Calculated properties

| Compound | Space group | Method | Mixing enthalpy with respect to R3m MgSe and R3m MgS [meV atom⁻¹] |
|---|---|---|---|
| Mg3Se2S | Pm | r²SCAN | 6.252 |